Calculated properties

When AsO5P (space group P212121) is calculated with r²SCAN+rVV10, the formation energy per atom is -1.80 eV atom⁻¹.
We ran r²SCAN+rVV10 on AgInGeS4 (space group I-4) and found that its highest Γ-point phonon frequency without LO–TO splitting is 393 cm⁻¹, its frequency of the most intense IR-active mode is 308 cm⁻¹, its strength of the most intense infrared absorption line normalised to the summed strength of all lines is 36 %, its IR intensity of the strongest mode is 672 km/mol per formula unit and its total IR intensity per unit volume is 11.12 km/mol per Å³.
When Ni2PtSi4 (space group R-3m) is calculated with r²SCAN, the theoretical density is 7.43 g/cm³, the signed distance to the hull of all other phases (positive above) is 2 meV/atom, the E_coh per atom is 5.28 eV atom⁻¹ and the density of states at the Fermi level is 0.25 per eV per atom.
We ran r²SCAN+rVV10 on AuOSc3 (space group Imma) and found that its theoretical density is 7.01 g/cm³, its signed distance to the hull of all other phases (positive above) is -85 meV/atom, its E_coh per atom is 5.67 eV atom⁻¹ and its density of states at the Fermi level is 0.24 per eV per atom.
We ran r²SCAN on HfCuGeAs (space group P4/nmm) and found that its bulk modulus B_0 is 130 GPa.
When BaSr(O2)2 (space group C2/m) is calculated with HSE, the calculated bandgap is 4.71 eV.
When Be4IrV (space group P63mc) is calculated with r²SCAN, the rms group velocity of electrons at the Fermi energy is 3.04 10⁵ m/s, the unscreened plasma frequency along a is 3.11 eV, the b-axis plasma frequency is 3.11 eV and the plasma frequency for light polarized along c is 2.30 eV.
When Br6Mg2V (space group C2/m) is calculated with r²SCAN+U+rVV10, the calculated direct gap E_g^dir is 3.32 eV.